Computed values

body-centered cubic platinum; revPBE; D(E) averaged from about 0.2 eV below to about 0.2 eV above E<sub>F</sub>: 1.015 states/eV per atom; average electron speed at the Fermi level: 6.561 10⁵ m/s